Computed values

r²SCAN+rVV10 gives TaCl5 adsorbed on α-cristobalite SiO2(101) with 4.9 Si-CH3 per nm² (coverage 0.61 per nm², intact) a surface distortion energy of 0.05 eV, a ΔE_def of the adsorbate of 0.13 eV, an adsorbate-slab interaction energy, excluding deformation energies of -0.54 eV, an adsorption energy contribution from nonlocal vdW correlation of -0.35 eV, a change in vibrational zero-point energy (ZPE) due to adsorption of 0.01 eV and an ω_max of the adsorbate (harmonic) of 422 cm⁻¹.